Simulation summary

AlMnB (C2/m), neutral H interstitial, 36-atom cell by HSE06 => computed widest gap near the Fermi level 0.323 eV, computed gap between filled and empty levels 0.000 eV
Ti2IrGe2 (P4/mnc) by r²SCAN+SOC => computed band gap 0.00 eV
yttrium orthoscandate (R-3), neutral native Sc interstitial, 40-atom cell by PBEsol => computed widest gap near the Fermi level 3.775 eV, computed gap between filled and empty levels 0.000 eV [observed: YScO3 (amorphous): band gap = 6.0 eV (film)]
RhCoNb2 (C2/m) by HSE06 => density of states within about 0.4 eV of the Fermi level 0.711 states/eV per atom
ZrRhZnIn (F-43m), (110) surface, 9.1 Å film by r²SCAN+SOC (remark: doubtful: it includes the strain energy of another functional's geometry) => surface energy 1.46 J/m²
Cu2La2O5(100) slab (C2/m), 6.1 Å film by PBEsol+DMFT (remark: doubtful: the run may have ended in a false, metastable or unconverged electronic or spin state) => largest lasting moment of a d shell in the paramagnet 0.546 μB, largest instantaneous moment of a d shell 0.870 μB, mass enhancement of the quasiparticles 5.439
CuCo7Nb3Ti (R3m), Li substitutional on Cu, 1 in 4 by r²SCAN+rVV10 => substitution energy 0.82 eV
NiPdPtFe(100) slab (I-4m2), 5.7 Å film by HSE06 => net magnetic moment 1.27 μB per atom